Computed values

* Nb₂Cu₃Al (#194): r²SCAN bulk modulus B 175 GPa
* CeInCl4 (C2/c): r2SCAN+U shifted to the HSE06 gap refractive index extrapolated to infinite wavelength 1.76, high-frequency dielectric constant 3.09, real part of the complex refractive index at 589 nm 1.79, long-wavelength Δn 0.038, 589 nm birefringence 0.042, V_d 34
* Ca₂VWO₆ (#14): r2SCAN+U bulk modulus B 158 GPa
* Ra₂SrOsO₆ (#87): r²SCAN average Bader volume per Ra atom 26.8 Å3, average Bader volume per Sr atom 15.0 Å3, average Bader volume per Os atom 9.8 Å3, average Bader volume per O atom 13.9 Å3